{"compound": "ScCo6Ge6", "space_group": "P6/mmm", "system": "(10-11) surface, t_film = 11.3 Å", "method": "DFT (PBEsol)", "surface formation energy [J/m2]": 1.83}